DFT results

## Ba2Zr2Hf3O12 (R-3)
PET-OMat-S (machine-learned potential) results
volume: 14 Å³ per atom

## rhombohedral Li₂BiNbO₆ (R3̄)
r²SCAN results
calculated band gap: 1.5 eV

## rhombohedral ordered AlAs₀.₅Sb₀.₅ (R3m), under +6.75% shear between [11̄00] and [0001]
r²SCAN results
calculated band gap: 0.7 eV

## rhombohedral TlFeO₃ (R3̄c), biaxial ε_∥ = -3%, (101̄0) plane
revTPSS results
calculated band gap: 0.0 eV

## ordered Hf₀.₅Ti₀.₅S₂, two-dimensional structure
revTPSS results
electron affinity: 5.6 eV

## trigonal ordered In₀.₂₅Ga₀.₇₅Te (P3m1), uniaxial strain ε = +2% along [11̄00]
PBE+D3(BJ) results
mean transverse strain: -0.514 %

## Ba2NF (P-3m1), +1.5% biaxial strain in the (0001) plane
PW91 results
electron effective mass: 0.32 electron masses

## monoclinic VPt₂Se₆ (C2/m), biaxial ε_∥ = -1.5%, (001) plane
PBE+rVV10L results
magnetic moment: 0.2 μB per atom

## PbFCl-type CaFCl, biaxial ε_∥ = +3.6%, (100) plane
AM05 results
energy relative to the unstrained cell: 12.20 meV/atom
mean in-plane stress, positive in tension: 2.945 GPa

## trigonal CaTiO₂Te (P3m1), under +4.5% shear between [0001] and [11̄00]
PBE results
lowest optical phonon at the zone centre (negative if imaginary): 94.43 cm⁻¹

## monoclinic RuPtCu₂Al₈ (C2)
revPBE results
remark: doubtful: it includes the strain energy of another functional's geometry
formation energy: -0.4 eV per atom

## triclinic Sr₂CrN₃ (P1̄), under 12 GPa
MS2 results
remark: doubtful
electron effective mass: 0.99 electron masses